{"formula": "NiCu5Ge2", "sg": "Pbam", "xc": "DFT-r2SCAN", "ρλ along the worst axis [×10⁻¹⁶ Ω m²]": 9.99}
{"formula": "Li₂NH₁₄B₃", "sg": "Pnma", "xc": "DFT-HSE06", "calculated band-gap energy [eV]": 7.83}
{"formula": "sodium platinum oxide NaPt₃O₆", "sg": "Cmmm", "xc": "DFT-r2SCAN", "saturation magnetization [T]": 0.063, "degree of spin polarisation at the Fermi energy [%]": -51}
{"formula": "thallium protactinium fluoride Tl₃PaF₈", "sg": "Pm3̄m", "xc": "DFT-HSE06", "calculated smallest direct gap [eV]": 4.42, "calculated E_g^SOC [eV]": 4.25, "calculated lowest direct bandgap including spin-orbit interaction [eV]": 4.25}
{"formula": "intermetallic Nb₆Mo₅Ir", "sg": "Immm", "xc": "DFT-r2SCAN", "400–700 nm absorption cross section per volume of a sphere in water in the small-particle limit [μm²/μm³]": 11, "700–1350 nm absorption cross section per volume of a sphere in water in the small-particle limit [μm²/μm³]": 3.5}
{"formula": "RaSr3Sn2", "sg": "Pmc21", "xc": "DFT-r2SCAN", "distance to the convex hull [meV atom⁻¹]": 12, "cohesive energy [eV/atom]": 2.96, "crystallographic density D_x [g/cm^3]": 4.90, "E_form (SOC) [eV/atom]": -0.731}
{"formula": "Ru₅Hf₂SiB₂", "sg": "P4/mbm", "xc": "DFT-r2SCAN", "mean Hf Bader volume [Å³]": 11.9, "mean Ru Bader volume [Å³]": 15.7, "mean Si Bader volume [Å³]": 11.7, "mean B Bader volume [Å³]": 7.6}
{"formula": "copper zinc gallium selenide CuZn₂GaSe₄", "sg": "R3m", "xc": "DFT-r2SCAN", "abs(C_Q) for Ga [MHz]": 5.11, "highest-frequency Ga NQR line [MHz]": 2.56}